compound; case; method; remark; result
O_i near the a-Al₂O₃/a-InGaZn₄O₇ interface; z = 0.1 Å into a-Al₂O₃ (z = 0 at interface 1), nearest bonded atoms 2 O at q = +2, 2 Al and 3 Zn at q = -2; HISS; "one site in one model; a metastable level in HSE06; the defect moves or rebonds away from this site; not converged with the cell's size; the same calculation in HSE06 missed its lab check"; (0/-1) charge transition level above the VBM of amorphous InGaZn₄O₇ 2.13 eV
In_Hf near the a-HfO₂/a-InGaZn₄O₇ interface; z = 6.0 Å into a-HfO₂ (z = 0 at interface 2), bonding neighbors: 6 O; r²SCAN; "one site in one model; involves a charge at which the stack's own anions bond to each other; the same calculation in HSE06 missed its lab check"; (+1/-1) charge transition level above the VBM of amorphous InGaZn₄O₇ 0.71 eV